Simulation summary

[MACE-MPA-0 (machine-learned potential)] Hf3V2N5 (Immm): K0 = 226 GPa
[MACE-MPA-0 (machine-learned potential)] RuNi3GeSi3 (R3): K0 = 180 GPa
[PET-OMAD-S+D3(BJ) (machine-learned potential)] Cd2ZnBr6 (P-3m1): K0 = 27 GPa
[PET-OMat-S (machine-learned potential)] ZrSi5C5Sn (P3): K0 = 156 GPa
[PET-OMat-S (machine-learned potential)] RuCo4Si10 (I4/mmm): K0 = 164 GPa
[PW91] Ni (Fm-3m): K0 = 196 GPa; vs experiment: bulk modulus 190 GPa (polycrystal, 300 K)
[MACE-MPA-0 (machine-learned potential)] Zr4Al2CO (P-31m): K0 = 123 GPa
[DFT (PBE)] LaSc2S4Cl (P4/mmm): K0 = 57 GPa
[r2SCAN meta-GGA] BN (Fm-3m): K0 = 399 GPa; vs experiment: BN (c-BN, F-43m): bulk modulus 398.6 GPa
[DFT (PBE)] inverse spinel dicadmium stannate (Imma): K0 = 116 GPa
[MACE-MPA-0 (machine-learned potential)] Pt2PdNiSi4 (Pm): K0 = 163 GPa
[optB88-vdW] YGaN2 (R-3m): K0 = 171 GPa
[BLYP+D3] CdMgCl4 (C2/m): K0 = 35 GPa
[PBEsol+D3] cubic perovskite CsCdBr3 (Pm-3m): K0 = 34 GPa
[MACE-MPA-0 (machine-learned potential)] ordered Na0.5Li0.5LaHf2O6 (P1): K0 = 145 GPa
[DFT (PBE)] ordered In0.5Ga0.5Sb0.5As0.5 (P3m1): K0 = 46 GPa